compound  case  theory  remark  F 1s binding energy (referenced to the vacuum level of the adsorbate-free surface, calibrated to one measured line) [eV]
Al2O3 (amorphous, 7.2 surface F per nm²)  F atom (bonded to Si, and to Al of the surface; F-Si 1.73 Å, F-surface Al 1.98 Å) of intact adsorbed SiF4, 0.90 nm⁻² coverage  r2SCAN ΔSCF on r2SCAN+rVV10 geometries  its lab check passed, but had no case like this; one small patch, and a learned potential made the glass; the surface is metastable, as it has a lower form; at best metastable, as a reacted form is lower; a bond of the surface opens  693.42